Calculated properties

[r2SCAN + T-matrix and Boltzmann transport] rutile SnO2, point defect As_Sn, N_defect = 1e20 cm^-3, charge state +1, free-carrier scattering omitted (remark: this method missed its lab check on dopants that give free carriers): average phonon-defect scattering rate at 1.5 THz due to the mass difference only = 0.11 ns⁻¹, average phonon-defect scattering rate at 2 THz due to the mass difference only = 0.38 ns⁻¹, average phonon-defect scattering rate at 3 THz due to the mass difference only = 2.7 ns⁻¹, average phonon-defect scattering rate at 4 THz due to the mass difference only = 15 ns⁻¹, average phonon-defect scattering rate at 6 THz due to the mass difference only = 26 ns⁻¹, average phonon-defect scattering rate at 8 THz due to the mass difference only = 19 ns⁻¹